DFT results

* Cu3NbTe4 (P3m1): HSE calculated band gap 0.00 eV